Calculated properties

Calculations on a neutral Al vacancy (next to 9 Al and 3 Ni) in NiCuAl2 (space group Cm) (36-atom cell, from the pure elements) with MACE-MPA-0 (machine-learned potential) yield a defect formation energy of 1.29 eV.
With r2SCAN+SOC, we obtain for CaRhZn2 (space group No. 63) a volume of 18.7 Å³/atom.
With BEEF-vdW, we obtain for the (100) surface of InGa4AsSb4 (space group Imm2) (6.5 Å film) an ionization energy of 4.93 eV.
With DFT (PBEsol), we obtain for a neutral vacancy on the Al sublattice in C16 Al2Cu (24-atom supercell, Al-rich conditions) a defect formation energy of 1.45 eV.